{"compound": "NH-terminated TiN(111) (1 ML of NH on the sites of the next N layer)", "system": "Ti atom (in C9H21O3Ti; bonded to 3 O, and to N of the surface) of the adsorbed product of the step N-H* + Ti(OiPr)4 → N-Ti(OiPr)3* + iPrOH, coverage 1.08 per nm²", "method": "PBEsol ΔSCF on r²SCAN+rVV10 geometries", "remark": "its lab check passed, but had no case like this; an idealized termination; the product may have lower forms; less sure for a transition metal in a compound", "binding energy offset of the titanium 2p3/2 photoemission peak from the substrate's own peak [eV]": 1.18}
{"compound": "clean C54-TiSi₂(001)", "system": "surface Ti atom (bonded to 8 Si, and to 5 C of the adsorbate; 0.4 Å above the adsorbate-free surface's top heavy atom) beside intact adsorbed HfCp(NMe2)3, coverage 0.64 per nm²", "method": "r²SCAN ΔSCF on r²SCAN+rVV10 geometries", "remark": "its lab check passed, but had no case like this; the thin slab distorts; the surface is metastable, as it has a lower form; partly dissociated, with a bond stretched by over 18%; at best metastable, as a reacted form is lower", "binding energy offset of the titanium 2p3/2 photoemission peak from the substrate's own peak [eV]": 0.89, "Ti 2p3/2 BE shift from the substrate line (initial-state part only) [eV]": 1.28, "final-state relaxation term in BE(Ti 2p3/2) − BE(substrate Ti 2p3/2) [eV]": -0.39}
{"compound": "bare α-Al2O3(0001)", "system": "Ti atom (bonded to 4 F, and to 3 O of the surface) of intact adsorbed TiF4, coverage 0.73 per nm²", "method": "PBEsol ΔSCF on r²SCAN+rVV10 geometries", "remark": "not checked against measurements; partly dissociated, with a bond stretched by over 18%; less sure, as electrons probably drifted into a level that the hole pulls down; less sure for a transition metal in a compound", "Ti 2p3/2 binding energy shift relative to Ti bonded to 4 F in gas-phase TiF₄ [eV]": -2.99}
{"compound": "bare Pd(111) surface", "system": "Ti atom (in Cl3Ti; bonded to 3 Cl, and to 3 Pd of the surface) of the adsorbed product of the step TiCl4 → TiCl3* + Cl*, coverage 0.95 per nm²", "method": "PBEsol ΔSCF on r²SCAN+rVV10 geometries", "remark": "not checked against measurements; the product may have lower forms; less sure for a transition metal in a compound", "Ti 2p3/2 BE shift from Ti with 4 bonded Cl neighbors in TiCl₄ vapor (WF of the adsorbate-free surface added) [eV]": -4.02}
{"compound": "bare anatase TiO2(101)", "system": "surface Ti atom (bonded to 5 O, and to O of the adsorbate; 0.7 Å below the adsorbate-free surface's top heavy atom; one of 3 alike) beside the adsorbed product of the step Ti(OiPr)4 → Ti(OiPr)3* + OiPr*, coverage 0.86 per nm²", "method": "PBEsol ΔSCF on r²SCAN+rVV10 geometries", "remark": "its lab check passed, but had no case like this; the product may have lower forms; less sure for a transition metal in a compound", "binding energy offset of the titanium 2p3/2 photoemission peak from the substrate's own peak [eV]": -0.08}